[PBE0-D3(BJ)] gaseous SnH3(OEt): permanent dipole moment = 1.30 D, HOMO level = -7.46 eV, theoretical E_gap (HOMO-LUMO) = 6.96 eV, zero-point vibrational energy (ZPVE) = 235.8 kJ/mol, S°(298 K) = 349 J/(mol K), harmonic wavenumber of the most intense infrared absorption = 1932 cm^-1
[HSE06 + a hydrogenic model with r2SCAN's band mass] ordered inverse spinel SnZn2O4 (P4122, tetragonal), antimony-on-tin substitution (remark: the host's gap may be too narrow; this method missed its lab check): transition level ε(+1/0) measured from the VBM = 3.30 eV, donor ionization energy (+1/0) = 0.03 eV
[rev-vdW-DF2] RuC (P-6m2) (remark: has imaginary modes): maximum phonon frequency without LO-TO splitting = 667 cm^-1, zero-point vibrational energy (ZPVE) = 0.061 eV per atom, phonon entropy at 298 K per mole of formula units = 42.6 J/(mol K)
[HISS] zinc-blende GaAs, hafnium-on-gallium substitution, spin state with total moment 0 μB for defect charge +1 and 1 μB for defect charge 0 (remark: such values missed their lab check): luminescence band width at 0 K for capture of an electron by the defect with charge +1 = 0.10 eV, PL band width W(0 K) for hole capture by the 0 state = 0.10 eV
[r2SCAN] polar orthorhombic (Pca21) HfO2 with Nd on 6.25% of the cation sites and compensating vacancies on 1.56% of the O sites, (001) film at +2% biaxial strain, one quasi-random Hf30Nd2O63 cell (remark: not checked against measurements; 4f levels left out): theoretical band gap Eg (counting any defect levels) = 3.9 eV
[LAK on r2SCAN geometries] amorphous In-Zn-O with In:Zn = 1:5, O atom (neighbours Zn at 1.97 Å (which has 3 O), Zn at 1.97 Å (4 O), Zn at 2.11 Å (4 O), In at 2.15 Å (5 O); 3.37 Å from the defect) at an O vacancy (charge +1; the missing O was bonded to 1 In and 3 Zn; nearest metals Zn at 1.7 Å, Zn at 2.3 Å, Zn at 2.4 Å, In at 2.6 Å and Zn at 3.3 Å) (remark: a learned potential made the glass; this form is never the stable one in HSE06): local s spin magnetization inside the PAW sphere = 0.006 electrons, spin-up minus spin-down p occupancy of the atom's PAW sphere = 0.071 electrons
[rev-vdW-DF2//r2SCAN+rVV10] NiCl2(10-14) with a single NiCl2 unit added, reaction Ni* + Cl* + Hacac(g) → Ni(acac)* + HCl(g) at the added Ni atom (originally bonded to 4 Cl), in-plane supercell area: 1.44 nm2 (remark: not checked against measurements): energy change on ligand uptake = -0.57 eV
[r2SCAN] cubic C (Fd-3m, cubic), glide on (111) with slip vector 1/6[11-2], glide set, on the plane adjacent to a pre-existing intrinsic stacking fault, as in twinning (remark: not checked against measurements): unstable stacking fault energy γ_usf relative to the perfect crystal, relaxed only along the fault normal = 5997 mJ/m², fractional slip displacement at the energy maximum, relaxed only along the plane normal = 0.5, maximum restoring stress, relaxation along the plane normal only = 136.37 GPa, GSFE at full slip relative to the perfect crystal, out-of-plane relaxation only = 251 mJ/m²
[r2SCAN-D4//ωB97X-D3(BJ)] gas-phase dissociative ionization e⁻ + c-C4H2F4 → C4HF4⁺ (SMILES FC1(F)[C]=CC1(F)F) (rearranged) + H + 2 e⁻, parent molecule: 3,3,4,4-tetrafluorocyclobutene: thermodynamic threshold (T = 0 K) = 12.26 eV
[r2SCAN+rVV10] Y_Hf at the 180° domain wall on (010) in polar orthorhombic Hf0.5Zr0.5O2 (space group Pca2_1), with the tetragonal pattern reversed and the polar layers in register, which is locally Pbca, cations ordered in planes that alternate along c, at +1% biaxial strain across the polar axis, charge -1, defect at (0, 0, 0) of the non-polar parent's cell, one defect per 53 Å² of wall: shortest bond length of Y at its most favourable position at the domain wall = 2.18 Å, QTAIM (Bader) net charge of Y at its lowest-energy position at the domain wall = 2.25 e, shortest bond distance around Y in the more stable domain = 2.17 Å, net Bader charge of Y in the lower-energy domain = 2.25 e
[PBEsol] (0001) surface of β-Si3N4 bearing 6.0 NH2 and 6.0 NH per square nanometer, band of the antisymmetric Si-N stretch of NH bonded to two Si (one mode per cell) at the reacting site after the step N-H* + Si(nPr)Cl3 → N-Si(nPr)Cl2* + HCl, slab model with a cell area of 1.5 nm² (remark: the product may have lower forms): mean bond length ⟨r⟩ of the stretching bonds = 1.708 Å
[rev-vdW-DF2//r2SCAN+rVV10] TiO2(101) (anatase, initially bare) after HBr adsorption to a surface coverage of 5.2 per square nanometer, removal of one surface atom as H2O(g), in-plane supercell area: 1.16 nm2 (remark: not checked against measurements; an upper bound): removal energy at the easiest site found, with any ligands taken from the surface = 1.42 eV
[CCSD(T) with measured sublimation enthalpies] net reaction Ru(PF3)5(gas) + 15 CH3CH(CH3)OH(gas) → Ru(solid) + 15 CH3C(CH3)O(gas) + 5 PH3(gas) + 15 HF(gas): heat of reaction at 298 K (ΔH) = 18.38 eV
[HSE06] Si-I, calcium interstitial, charge +1, spin 1/2, about C3v symmetry, nucleus: Si with 4 Si at 2.36 Å, 7.07 Å from the atom with the most spin, mean of 3 alike (remark: probably depends on the cell's size): site spin magnetisation (Voronoi-cell integration) = 0.002 electrons, integrated s spin density inside the atomic PAW sphere = 0.002 electrons
[PBEsol + Landauer transport] S_Si substitutional defect at the (110) twin boundary of MnP-type NiSi, GB solute coverage = 1.47 atoms nm⁻² (remark: the same calculation in r2SCAN missed its lab check on pure metals' clean boundaries; may not be converged): ΔγGB (specific resistance change from the clean GB) = 0.14 fΩ m², RA = 1.29 fΩ m², average reflection probability R = 44.4 %, G/A (Landauer) = 0.3434 ×10¹⁵ S/m²
[r2SCAN+rVV10] Pca21-phase ZrO2 doped with 6.25% Y and 3.12% Ge (cation-site basis) and containing 1.56% compensating O vacancies (O-site basis), fully relaxed, single Zr29Y2GeO63 SQS: crystal density = 5.930 g/cm³, ω_eff of the polar phonons = 287 cm^-1
[B3LYP-D4/C-PCM with 12 explicit outer waters] [Cu(C10H12N2O8)]²⁻ anion in water, octahedral, doublet, ligand bound by 2 amine N and 4 carboxyl O; ligand, in any protonation state: ethylenediaminetetraacetate: average Cu–O(carboxyl) bond length = 2.077 Å, average bond distance between Cu and the amine N of the ligand = 2.229 Å, number of solute–H···OH₂ hydrogen bonds to the outer waters = 0.00, number of hydrogen bonds accepted from outer-sphere water molecules = 10
[RPBE] H at the Ru(0001)/β-Si3N4(0001) coincidence interface, 1 solute per 1.58 nm², 25:3 surface unit cell match, twist angle 30°, Si3N4 strain 2.6% and 2.6% (remark: not checked against measurements; an idealized interface, with no sites tried inside the Si3N4): segregation energy from interstitial solution in bulk ruthenium to the energetically most favourable site (negative if bound) = -0.62 eV
[r2SCAN ΔSCF] amorphous InGaZnO4 of low density (5.53 g/cm³), In atom (with a share of the trapped electrons; neighbours O at 2.06 and 2.14 Å; nearest metal Zn at 2.56 Å; 2.48 Å from the defect) at an O vacancy holding one H (charge -1; as H on metal; the missing O was bonded to 2 In and 1 Ga; nearest metals Ga at 2.0 Å, In at 2.6 Å, In at 2.9 Å, Ga at 2.9 Å and Zn at 3.3 Å) (remark: not checked against measurements; a learned potential made the glass; metals trap two of the electrons, and in HSE06 such forms are almost never as stable as charge +1; without the cell's charged background, about 0.2 eV higher per unit of positive charge): In 3d chemical shift in binding energy, referenced to the average of all In sites in the defect-free film = -0.27 eV
[HISS] hexagonal GaN, titanium interstitial, spin state with total moment 1 μB for defect charge +3 and 2 μB for defect charge +2 (remark: one vibration describes it poorly; such barriers missed their lab check, and real ones can be far lower): classical electron capture barrier at charge +3 from the configuration coordinate diagram = 0.33 eV, Marcus activation energy for electron capture by the defect in charge state +3 = 0.20 eV, Marcus-theory energy barrier to hole capture, initial charge +2 = 0.30 eV
[r2SCAN-D4//rev-vdW-DF2] solid Ta(C5Me5)(CH2tBu)2(NtBu) (CH2tBu has SMILES CC(C)(C)[CH2-]), molecular crystal, space group P21/c, Z = 4 in the primitive cell (remark: the same calculation in rev-vdW-DF2 missed its lab check on differences between like compounds): ΔE_sub (static, no vibrations) = 117.6 kJ/mol, estimated sublimation enthalpy ΔH_sub at 298 K (static ΔE_sub − 2RT) = 112.6 kJ/mol, ΔE_disp (D4 part of the static sublimation energy) = 85.0 kJ/mol
[r2SCAN+rVV10//rev-vdW-DF2] reaction Al(dmap)(CH3)* → Al(dmap)* + CH3* on Al/Ni-terminated NiAl(110), dmap: 1-dimethylamino-2-propoxide (remark: this method puts whole depositions too far uphill): reaction energy at infinite separation of the adsorbed species = 0.68 eV
[scalar-relativistic r2SCAN] isolated I⁰–Tl⁰ atom pair, lowest state found, E(AB) − E(A) − E(B) (remark: not checked against measurements; lacks spin-orbit coupling, which matters here): interaction energy ΔE_int at 1.2 Å = 154.6 eV, interaction energy ΔE_int at 1.3 Å = 101.4 eV, interaction energy ΔE_int at 1.4 Å = 67.10 eV, interaction energy ΔE_int at 1.5 Å = 44.55 eV, interaction energy ΔE_int at 1.6 Å = 29.41 eV, interaction energy ΔE_int at 1.8 Å = 11.96 eV
[r2SCAN] interstitial H in amorphous In-Ga-Zn oxide (In:Ga:Zn = 2:2:1), charge +1, as a hydroxyl whose O is bonded to Ga at 1.96 Å, In at 2.37 Å, In at 2.40 Å, with the next O 2.23 Å from H (remark: a learned potential made the glass; this method's wavenumbers just missed their lab check): harmonic O–H stretch wavenumber = 3583 cm^-1, d(O–H) = 0.976 Å, Bader atomic charge of H = 0.61 e